First-principles data

the H$_{2}$/Rh(111) adsorption system was studied in rev-vdW-DF2 (remark: this method missed its lab check on binding energies), where its harmonic free energy of adsorption at 10 Pa (200 °C) equals 0.44 eV, its harmonic free energy of adsorption at 10 Pa (300 °C) equals 0.62 eV and its harmonic free energy of adsorption at 10 Pa (400 °C) equals 0.81 eV.
Ta- and N-doped o-ZrO$_{2}$ (Pca2₁), Ta on 3.12% of cation sites and N on 1.56% of anion sites (0 GPa, one Zr$_{31}$TaO$_{63}$N quasirandom supercell, spatially uniform +P to −P switching, cross-plane oxygen motion through Pbcm) was studied in r2SCAN+rVV10, where its volume per cation site (at the transition state) equals 33.02 Å³ and its theoretical band gap (at the transition state) equals 4.0 eV.
the reaction BHBr2* → BBr2* + H* on Mo(110) was studied in harmonic transition-state theory on RPBE//rev-vdW-DF2 (remark: only an estimate, as no saddle converged; a reactant or product has no intact minimum; further bonds break past the saddle), where its log10 of the forward rate constant in s⁻¹ (200 °C) equals 8.7, its log10 of the forward rate constant in s⁻¹ (300 °C) equals 9.6, its log10 of the forward rate constant in s⁻¹ (400 °C) equals 10.2 and its log10 of the reaction probability per collision from the gas (300 °C) equals 0.0.
Within transition-state theory on ωB97M-V//r2SCAN+rVV10, tetrakis(dimethylamido)zirconium adsorbed on a full inhibitor layer of bis(dimethylamino)dimethylsilane (bound by SiMe2(NMe2)2 + H* → SiC4H12N* + C2H7N; 2.3 per nm²) on hydroxylated m-ZrO$_{2}$($\bar{1}$11), bridging OH coverage 4.5 nm⁻² (cell footprint 1.33 nm²) (remark: not checked against measurements; the reference layer relaxed to a lower form; with estimated vibrations) is found to have a log10 of the rate constant of molecular desorption in s⁻¹ (150 °C) of 12.0.
Zr-doped Pca21 HfO$_{2}$, 25% of cation sites, with (100)-layered dopants occupying adjacent cation planes in sequence (uniform P → −P switching, polar ↔ spacer layer conversion, unstressed Hf$_{24}$Zr$_{8}$O$_{64}$ cell) was studied in r²SCAN (remark: not checked against measurements), where its energy of the reversed state relative to the start, with the dopants left in place equals 0.0 meV per formula unit and its spontaneous polarization (half the charge switched along c) equals 52.2 μC/cm².
O vacancy in the vicinity of the a-InGaZn$_{4}$O$_{7}$/a-Al$_{2}$O$_{3}$ interface (2.2 Å from interface 1 in a-InGaZn$_{4}$O$_{7}$, coordinated by 4 Zn) was studied in r²SCAN (remark: one site in one model; a metastable level in HSE06; the glass itself may hold the carrier; the same calculation in HSE06 missed its lab check), where its transition level above valence band of amorphous InGaZn4O7 (+1/0) equals 0.71 eV.
One H2O molecule in amorphous SiC:H with a hydrogen content of 42 at.% (simulation cell Si$_{40}$C$_{44}$H$_{60}$) (guest in the most stable position of one cell, its centre 2.45 Å from the nearest atom of the empty glass, nearest guest–host pair H–H at 1.74 Å) was studied in rev-vdW-DF2 on r2SCAN+rVV10 geometries (remark: not checked against measurements; the glass is a bond-switching model), where its solution energy (from the free gas, negative if bound) equals -0.34 eV.
Ir(acac)3* on the Ir(111) surface (acac: acetylacetonate) was studied in rev-vdW-DF2, where its zero-point energy change on adsorption equals -0.06 eV, its net Bader charge on the adsorbate equals -0.43 e, its work function change on adsorption (one adsorbate per 1.61 nm²) equals -1.87 eV and its highest harmonic wavenumber of the adsorbate equals 3112 cm-1.
hexagonal Si$_{3}$N$_{4}$ (trisilicon tetranitride) [P6$_{3}$/m] (structure type β-Si$_{3}$N$_{4}$, tensile axis ∥ [2$\bar{1}$$\bar{1}$3], other σ$_{ij}$ = 0) was studied in HSE06 on r2SCAN geometries (remark: on a coarse k-mesh that may miss the band edges), where its band gap (at r2SCAN's highest stress) equals 3.96 eV.
O vacancy in the vicinity of the a-InGaZn$_{4}$O$_{7}$/a-HfO$_{2}$ interface (2.9 Å into the amorphous InGaZn4O7 from interface 2, total charge 0, reaction: the O vacancy + H2 → 2 H on its cations) was studied in HSE06 (remark: one path at one site in one model; not checked against measurements), where its energy of the transition state relative to the neutral site alone and H2 in the gas equals 1.18 eV and its energy of the final state relative to the neutral site alone and H2 in the gas equals -0.35 eV.
Within r2SCAN+rVV10, vacancy-compensated Ba-doped Pca2₁ ZrO$_{2}$, Ba on 6.25% of cation sites and vacancies on 3.12% of O sites (0 GPa, one Zr$_{30}$Ba$_{2}$O$_{62}$ quasirandom supercell, spatially uniform +P to −P switching, cross-plane oxygen motion through Pbcm) is found to have a mean travel of the anions relative to the cations of 0.655 Å and an effective charge of an anion over its travel of -2.03 e.
An O atom (bonded to 1 Ga and 2 Zn; 3.06 Å from the defect) at an O vacancy (charge +2; the missing O was bonded to 1 Ga and 3 Zn; nearest metals Zn at 1.8 Å, Ga at 2.0 Å, Zn at 2.8 Å, Zn at 2.8 Å and In at 3.5 Å) in amorphous InGaZnO4 of low density (5.24 g/cm³) was studied in r²SCAN (remark: such values missed their lab check; a learned potential made the glass; includes a lasting rearrangement of the glass), where its quadrupole coupling C_Q of ¹⁷O equals 4.81 MHz and its field-gradient asymmetry η equals 0.63.